Simulation summary

gaseous SiF, name: fluorosilylidyne radical by ωB97M-V//ωB97X-D3(BJ) -> adiabatic ionization energy 7.16 eV, adiabatic electron affinity 0.74 eV